First-principles data

GGA-PBEsol gives beta-zirconium monosilicide(010) (19.8 Å slab) a mean nearest-neighbour distance of 2.611 Å, a slab thickness d between the centres of the outermost atoms of 17.34 Å and a minimum nearest-neighbour distance of 2.439 Å.
GGA-PBEsol predicts that a (110)-oriented surface of CoAl$_{7}$ intermetallic in P2/m (12.1 Å slab) has a mean nearest-neighbour distance of 2.567 Å, a slab thickness d between the centres of the outermost atoms of 11.29 Å and a minimum nearest-neighbour distance of 2.403 Å.
GGA-PBE predicts that the (100) surface of Rh3Co2Al5 in C2/m (12.0 Å film) has a mean nearest-neighbour distance of 2.482 Å, a slab thickness d between the centres of the outermost atoms of 10.74 Å and a minimum nearest-neighbour distance of 2.428 Å.
DFT-LDA predicts that wurtzite cadmium(II) telluride(10$\bar{1}$0) (7.9 Å slab) has a mean nearest-neighbour distance of 2.722 Å, a slab thickness d between the centres of the outermost atoms of 5.779 Å and a minimum nearest-neighbour distance of 2.682 Å.
GGA-PBE gives a (010)-oriented surface of indium(III) antimonide (InSb) in Pmmn (15.0 Å slab) a mean nearest-neighbour distance of 3.035 Å, a slab thickness d between the centres of the outermost atoms of 12.31 Å and a minimum nearest-neighbour distance of 3.001 Å.
GGA-PBEsol gives a (111)-oriented surface of LuIn$_{3}$ intermetallic in Pm$\bar{3}$m (7.8 Å slab) a mean nearest-neighbour distance of 3.133 Å, a slab thickness d between the centres of the outermost atoms of 5.517 Å and a minimum nearest-neighbour distance of 3.104 Å.
GGA-PBEsol gives ordered CsO$_{3}$Br$_{0.5}$Cl$_{0.5}$(010) in Cm (6.4 Å slab) a mean nearest-neighbour distance of 1.882 Å, a slab thickness d between the centres of the outermost atoms of 5.341 Å and a minimum nearest-neighbour distance of 1.490 Å.
GGA-PBEsol predicts that a (11$\bar{2}$0)-oriented surface of cadmium mercury zinc sulfide (CdHgZnS$_{3}$) in P3m1 (8.0 Å slab) has a mean nearest-neighbour distance of 2.381 Å, a slab thickness d between the centres of the outermost atoms of 6.741 Å and a minimum nearest-neighbour distance of 2.254 Å.
DFT-LDA gives a film, in (100) orientation, of manganese(IV) oxide (MnO$_{2}$) (thickness ≈ 9 Å, S substituted for the outermost O) a mean nearest-neighbour distance of 1.893 Å, a height difference Δz between the highest and lowest atoms of 9.457 Å and a substituent–host nearest-neighbor distance in the film of 2.189 Å.
r²SCAN gives C1 Hf1 K4 S6(010) in Imm2 (11.3 Å slab) a mean nearest-neighbour distance of 2.379 Å, a slab thickness d between the centres of the outermost atoms of 10.07 Å and a minimum nearest-neighbour distance of 1.726 Å.
r²SCAN predicts that ordered Sc$_{0.75}$Al$_{0.25}$N(010) in C2/m (6.2 Å slab) has a mean nearest-neighbour distance of 1.980 Å, a slab thickness d between the centres of the outermost atoms of 4.688 Å and a minimum nearest-neighbour distance of 1.862 Å.
GGA-PBE predicts that a (001)-oriented surface of tungsten molybdenum silicide (W$_{2}$MoSi$_{6}$) in C2/m (13.4 Å slab) has a mean nearest-neighbour distance of 2.558 Å, a slab thickness d between the centres of the outermost atoms of 12.55 Å and a minimum nearest-neighbour distance of 2.457 Å.
rev-vdW-DF2 predicts that a two-dimensional crystal of manganese tin chloride (MnSnCl$_{6}$) in R3 (2-layer slab) has a mean nearest-neighbour distance of 2.480 Å, a height difference Δz between the highest and lowest atoms of 8.733 Å and a mean interlayer distance of 5.889 Å.
GGA-PBEsol gives hexagonal close-packed zinc metal(0001) (12.0 Å slab) a mean nearest-neighbour distance of 2.612 Å, a slab thickness d between the centres of the outermost atoms of 9.383 Å and a minimum nearest-neighbour distance of 2.612 Å.
DFT-LDA predicts that a (110)-oriented surface of copper (Cu) (5.0 Å slab) has a mean nearest-neighbour distance of 2.420 Å, a slab thickness d between the centres of the outermost atoms of 3.544 Å and a minimum nearest-neighbour distance of 2.420 Å.
GGA-PBEsol predicts that a (100)-oriented surface of gallium indium aluminum nitride (GaInAlN$_{3}$) in C2/m (7.5 Å slab) has a mean nearest-neighbour distance of 2.008 Å, a slab thickness d between the centres of the outermost atoms of 6.935 Å and a minimum nearest-neighbour distance of 1.914 Å.